DFT results

## iron digermanide (P42/mnm, #136), neutral Fe-site vacancy, Ge-rich limit, 24-atom supercell
PET-OMat-S (machine-learned potential) results
defect formation energy: 1.77 eV

## Mg3Cd2Zn3O8 (P3m1, #156), neutral Zn-site vacancy (site 2 of 3), 48-site supercell, all Δμ = 0 relative to the elemental phases
vdW-DF2 results
remark: doubtful: it includes the strain energy of another functional's geometry
defect formation energy: 5.64 eV

## Ca3FeN3 (P63/m, #176), neutral N-site vacancy, 28-site supercell, all Δμ = 0 relative to the elemental phases
PET-OMat-S (machine-learned potential) results
defect formation energy: 2.23 eV

## Sc2MnAgC (P4/mmm, #123), neutral Ag-site vacancy, 30-site supercell, all Δμ = 0 relative to the elemental phases
r²SCAN+rVV10 results
remark: not the ground state
defect formation energy: 2.02 eV

## NpOS (P4/nmm, #129), neutral Np-site vacancy, 24-site supercell, all Δμ = 0 relative to the elemental phases
BEEF-vdW results
defect formation energy: 7.64 eV

## Mg2Pd3Sb (P-3m1), neutral Mg-on-Sb antisite, 36-atom cell, from the pure elements
LAK results
remark: doubtful: it includes the strain energy of another functional's geometry
defect formation energy: -0.73 eV

## MgAu4CuAl2 (R-3m, #166), neutral O interstitial, 32-site supercell, all Δμ = 0 relative to the elemental phases
SevenNet-l3i5 (machine-learned potential) results
defect formation energy: -2.36 eV

## Ca4Au5Si3 (Cm, #8), neutral C interstitial, 36-site supercell, all Δμ = 0 relative to the elemental phases
r²SCAN results
defect formation energy: 1.49 eV

## HfTi2Zn3 (P4/mmm, #123), neutral Zn on the Ti site, 24-site supercell, all Δμ = 0 relative to the elemental phases
WC results
remark: doubtful: it includes the strain energy of another functional's geometry
defect formation energy: 0.48 eV

## LaScNi4 (F-43m, #216), neutral La-site vacancy, 24-site supercell, all Δμ = 0 relative to the elemental phases
r²SCAN results
defect formation energy: 0.49 eV

## NbMo15 (Pm-3m), neutral Mo vacancy (site 3 of 4), 32-atom cell, Mo-rich
PET-OMat-S (machine-learned potential) results
defect formation energy: 3.21 eV

## La2AsTe (R-3m, #166), neutral Te on the As site, 28-site supercell, all Δμ = 0 relative to the elemental phases
PBEsol results
defect formation energy: 0.02 eV

## simple hexagonal graphite (carbon), neutral monovacancy, 72-site supercell, all Δμ = 0 relative to the elemental phases
LDA results
remark: doubtful: it includes the strain energy of another functional's geometry
defect formation energy: 8.38 eV
measured: C (graphite, P63/mmc): vacancy formation energy = 7 eV (experimental estimate)

## TiTaV2O6 (R3), neutral Li interstitial, 40-atom cell, from the pure elements
r²SCAN results
defect formation energy: -0.33 eV

## InGaP2 (R-3m, #166), neutral P-site vacancy (next to 1 P), 32-site supercell, all Δμ = 0 relative to the elemental phases
BEEF-vdW results
defect formation energy: 1.04 eV

## Au4InSb (P2/c, #13), neutral In on the Au site (site 2 of 2), 24-site supercell, all Δμ = 0 relative to the elemental phases
r²SCAN results
defect formation energy: 0.08 eV

## TiNb2Sb (P42/mmc, #131), neutral Ti on the Nb site, 32-site supercell, all Δμ = 0 relative to the elemental phases
optB88-vdW results
remark: doubtful: it includes the strain energy of another functional's geometry
defect formation energy: -0.23 eV

## CaPtPdGa2 (I-4m2), neutral Pd vacancy, 25-atom cell, from the pure elements
SCAN+rVV10 results
defect formation energy: 1.21 eV

## Hf2Ti2Al3 (Cmmm, #65), neutral Al on the Ti site, 28-site supercell, all Δμ = 0 relative to the elemental phases
r²SCAN+SOC results
remark: doubtful: it includes the strain energy of another functional's geometry
defect formation energy: 0.71 eV

## Tl2InBiBr6 (R3, #146), neutral O interstitial, 30-site supercell, all Δμ = 0 relative to the elemental phases
HSE06 results
remark: doubtful: it includes the strain energy of another functional's geometry
defect formation energy: -1.31 eV

## La2Pd4As3P (P-4m2), neutral Pd vacancy (site 3 of 3), 40-atom cell, from the pure elements
OFR2 results
remark: doubtful: it includes the strain energy of another functional's geometry
defect formation energy: 1.62 eV

## Ti2CoNi2Si10 (R-3m, #166), neutral Si-site vacancy (next to 1 Co, 3 Ni and 6 Si), 45-site supercell, all Δμ = 0 relative to the elemental phases
r²SCAN results
defect formation energy: 1.65 eV

## La6CoZn2 (P-62m), neutral La vacancy (14-fold site), 27-atom cell, from the pure elements
BEEF-vdW results
remark: doubtful: it includes the strain energy of another functional's geometry
defect formation energy: 1.71 eV

## Ga8N3P3Sb2 (Pm, #6), neutral native N interstitial, 32-site supercell, all Δμ = 0 relative to the elemental phases
HSE06 results
remark: doubtful: it includes the strain energy of another functional's geometry
defect formation energy: 1.55 eV